| formula | space group | system | functional | result | observed |
|---|---|---|---|---|---|
| Ni2H | Pn-3m | - | r²SCAN | formation energy from the elements 0.11 eV per atom | NiH0.5 (alloy): formation enthalpy -2.2 kJ/mol (298 K, calorimetry) |
| monoclinic ZnSiO3 pyroxene | - | - | the Bethe-Salpeter equation (on r2SCAN's bands, from G0W0's gap) | computed first bright exciton energy (based on the G0W0 gap) 6.59 eV | - |
| TlCa3O | Pm-3m | - | r²SCAN | cell volume per atom 22.8 Å^3/atom | - |
| MoO3 | Pm | - | r2SCAN+rVV10 | formation energy from the elements -2.05 eV per atom | MoO3 (orthorhombic MoO3 type, Pnma): formation enthalpy -1.955 eV/atom (298 K) |
| CdBiO2I | Cmcm | - | r2SCAN+D4 | net magnetic moment μ 0.00 μB per atom | - |
| SrMgSn2O6 | R3 | - | r²SCAN | effective hole mass m_h* along the direction of largest mass 9.27 m₀; energy separation between the highest and second-highest valence bands at the VBM k-point 0.29 eV; minimum energy separation to the next conduction band for states near the CBM 3.54 eV; minimum energy spacing between the highest and second-highest valence bands near the band edge 0.06 eV | - |
| B2TeSe4 | I4/m | - | r2SCAN+rVV10 | formation energy from the elements -0.14 eV per atom | - |
| BaAg2Hg2O4 | P4/nbm | temperature: 300 | Boltzmann equation in PET-MAD, on a structure that the potential relaxed and DFT didn't | MLIP-BTE fraction of phonon thermal conductivity arising from intermode tunneling at 300 K 15 %; fraction of the scattering of heat-carrying phonons arising from four-phonon (4ph) processes at 300 K in a Boltzmann transport calculation with a machine learning interatomic potential (MLIP) 11 %; Λ_50 at 300 K (phonon BTE, MLIP) 12.3 nm | - |
| Li5In2Al2 | P-3m1 | - | phonons alone in r2SCAN, at 300 K | electron λ_mfp (300 K, r2SCAN) 21.9 nm | - |
| KZn2ReN4 | I-42m | - | r²SCAN | cell volume per atom 13.6 Å^3/atom | - |
| CdBeSiO4 | I-4 | - | HSE06 | computed E_g^dir 5.38 eV | - |
| PtAlSi | F-43m | wavelength: 633, thickness: 10 | GGA-PBE | minimum plasma frequency over polarization directions 6.98 eV; power reflection coefficient at 633 nm 43 %; negative of the ratio of the real to the imaginary part of the permittivity at 633 nm 0.50; CIELAB lightness 61; red–green coordinate a* 12; CIE b* -5 | - |